DFT results

When a Si atom (bonded to 3 O at 1.62 to 1.63 Å and 1 Si at 2.55 Å; 1.3 Å from the defect's centre; 5.3 Å into the amorphous SiO2 from the other interface) at an O vacancy (charge 0; 5.5 Å into the amorphous SiO2 from the interface) in a stack of SiO2 on (110) silicon is calculated with HSE06 ΔSCF (remark: atoms' shifts narrowly missed their lab check; one small model of the interface; the frozen core made Si's shifts 12% too large in test molecules), the Si 2p core-level shift (CLS) referenced to the same atom in the defect-free cell is -0.56 eV.
When a Si atom (bonded to 2 O at 1.62 to 1.63 Å, 1 N at 1.73 Å and 1 Si at 2.38 Å; 1.4 Å from the defect's centre; 0.5 Å into the amorphous SiO2 from the interface) at an O vacancy (charge 0; 0.4 Å into the amorphous SiO2 from the interface) in a stack of SiO2/Si3N4 interface is calculated with HSE06 ΔSCF (remark: atoms' shifts narrowly missed their lab check; one small model of the interface; the frozen core made Si's shifts 12% too large in test molecules), the Si 2p core-level shift (CLS) referenced to the same atom in the defect-free cell is -0.52 eV.